According to DFT-r2SCAN, Sc3CuSn3 (space group #12) has a Drude plasma energy ħΩ_p of 2.24 eV, a square root of the mean-square Fermi velocity of 2.66 ×10⁵ m/s, a ρ_0λ product of 28.4 ×10⁻¹⁶ Ω m², a ħω_p,min of 1.85 eV, a maximum plasma energy ħω_p of 2.63 eV and a ρλ along the most favorable axis of 19.6 ×10⁻¹⁶ Ω m².
According to DFT-r2SCAN, Ba2AlTe3O12 (space group #166) has a Drude plasma energy ħΩ_p of 2.09 eV, a square root of the mean-square Fermi velocity of 4.53 ×10⁵ m/s, a ρ_0λ product of 51.5 ×10⁻¹⁶ Ω m², a ħω_p,min of 2.08 eV, a maximum plasma energy ħω_p of 2.10 eV and a ρλ along the most favorable axis of 47.8 ×10⁻¹⁶ Ω m².
At the DFT-r2SCAN level, Zr4Ni3Rh (space group #25) shows a Drude plasma energy ħΩ_p of 3.36 eV, a square root of the mean-square Fermi velocity of 3.23 ×10⁵ m/s, a ρ_0λ product of 15.7 ×10⁻¹⁶ Ω m², a ħω_p,min of 3.04 eV, a maximum plasma energy ħω_p of 3.53 eV and a ρλ along the most favorable axis of 13.8 ×10⁻¹⁶ Ω m².
At the DFT-r2SCAN level, ordered USe0.5S0.5 (space group #166) shows a Drude plasma energy ħΩ_p of 1.49 eV, a square root of the mean-square Fermi velocity of 1.97 ×10⁵ m/s, a ρ_0λ product of 46.3 ×10⁻¹⁶ Ω m², a ħω_p,min of 1.20 eV, a maximum plasma energy ħω_p of 1.61 eV and a ρλ along the most favorable axis of 39.4 ×10⁻¹⁶ Ω m².
At the DFT-r2SCAN level, Mg3Ag4Ga (space group #166) shows a Drude plasma energy ħΩ_p of 7.49 eV, a square root of the mean-square Fermi velocity of 12.6 ×10⁵ m/s, a ρ_0λ product of 11.3 ×10⁻¹⁶ Ω m², a ħω_p,min of 7.06 eV, a maximum plasma energy ħω_p of 7.69 eV and a ρλ along the most favorable axis of 10.6 ×10⁻¹⁶ Ω m².
At the DFT-r2SCAN level, Pt6AgZn (space group #123) shows a Drude plasma energy ħΩ_p of 5.94 eV, a square root of the mean-square Fermi velocity of 5.11 ×10⁵ m/s, a ρ_0λ product of 7.96 ×10⁻¹⁶ Ω m², a ħω_p,min of 5.86 eV, a maximum plasma energy ħω_p of 6.09 eV and a ρλ along the most favorable axis of 7.81 ×10⁻¹⁶ Ω m².
According to DFT-r2SCAN, TaMn4Zn (space group F-43m) has a Drude plasma energy ħΩ_p of 2.43 eV, a square root of the mean-square Fermi velocity of 2.43 ×10⁵ m/s and a ρ_0λ product of 21.5 ×10⁻¹⁶ Ω m².
At the DFT-r2SCAN level, Fe3Rh3Ir2 (space group #47) shows a Drude plasma energy ħΩ_p of 3.60 eV, a square root of the mean-square Fermi velocity of 3.00 ×10⁵ m/s, a ρ_0λ product of 12.7 ×10⁻¹⁶ Ω m², a ħω_p,min of 2.99 eV, a maximum plasma energy ħω_p of 3.91 eV and a ρλ along the most favorable axis of 11.4 ×10⁻¹⁶ Ω m².
According to DFT-r2SCAN, BaCaAuZn (space group Amm2) has a Drude plasma energy ħΩ_p of 3.45 eV, a square root of the mean-square Fermi velocity of 4.57 ×10⁵ m/s, a ρ_0λ product of 20.5 ×10⁻¹⁶ Ω m², a ħω_p,min of 2.50 eV, a maximum plasma energy ħω_p of 4.00 eV and a ρλ along the most favorable axis of 16.5 ×10⁻¹⁶ Ω m².
At the DFT-r2SCAN level, ScCu4ZnAl2 (space group #166) shows a Drude plasma energy ħΩ_p of 5.86 eV, a square root of the mean-square Fermi velocity of 6.44 ×10⁵ m/s, a ρ_0λ product of 9.88 ×10⁻¹⁶ Ω m², a ħω_p,min of 5.58 eV, a maximum plasma energy ħω_p of 6.37 eV and a ρλ along the most favorable axis of 8.47 ×10⁻¹⁶ Ω m².
According to DFT-r2SCAN, YCu8Al4 (space group #139) has a Drude plasma energy ħΩ_p of 4.74 eV, a square root of the mean-square Fermi velocity of 5.85 ×10⁵ m/s, a ρ_0λ product of 13.6 ×10⁻¹⁶ Ω m², a ħω_p,min of 4.65 eV, a maximum plasma energy ħω_p of 4.93 eV and a ρλ along the most favorable axis of 12.4 ×10⁻¹⁶ Ω m².
According to DFT-r2SCAN, Sc2ZrSnB (space group #123) has a Drude plasma energy ħΩ_p of 3.03 eV, a square root of the mean-square Fermi velocity of 4.11 ×10⁵ m/s, a ρ_0λ product of 22.2 ×10⁻¹⁶ Ω m², a ħω_p,min of 2.89 eV, a maximum plasma energy ħω_p of 3.30 eV and a ρλ along the most favorable axis of 18.5 ×10⁻¹⁶ Ω m².
According to DFT-r2SCAN, La3Mg4Ge4 (space group #71) has a Drude plasma energy ħΩ_p of 2.40 eV, a square root of the mean-square Fermi velocity of 3.46 ×10⁵ m/s, a ρ_0λ product of 35.3 ×10⁻¹⁶ Ω m², a ħω_p,min of 2.20 eV, a maximum plasma energy ħω_p of 2.64 eV and a ρλ along the most favorable axis of 32.1 ×10⁻¹⁶ Ω m².
At the DFT-r2SCAN level, ZrTi4Zn (space group P4/mmm) shows a Drude plasma energy ħΩ_p of 3.61 eV, a square root of the mean-square Fermi velocity of 2.86 ×10⁵ m/s, a ρ_0λ product of 11.6 ×10⁻¹⁶ Ω m², a ħω_p,min of 3.25 eV, a maximum plasma energy ħω_p of 3.78 eV and a ρλ along the most favorable axis of 9.97 ×10⁻¹⁶ Ω m².
At the DFT-r2SCAN level, MgPd2Zn2 (space group #127) shows a Drude plasma energy ħΩ_p of 6.49 eV, a square root of the mean-square Fermi velocity of 8.84 ×10⁵ m/s, a ρ_0λ product of 11.4 ×10⁻¹⁶ Ω m², a ħω_p,min of 6.00 eV, a maximum plasma energy ħω_p of 6.72 eV and a ρλ along the most favorable axis of 11.0 ×10⁻¹⁶ Ω m².
According to DFT-r2SCAN, RhAu2Zn2 (space group #65) has a Drude plasma energy ħΩ_p of 5.80 eV, a square root of the mean-square Fermi velocity of 9.19 ×10⁵ m/s, a ρ_0λ product of 14.2 ×10⁻¹⁶ Ω m², a ħω_p,min of 5.40 eV, a maximum plasma energy ħω_p of 6.11 eV and a ρλ along the most favorable axis of 12.7 ×10⁻¹⁶ Ω m².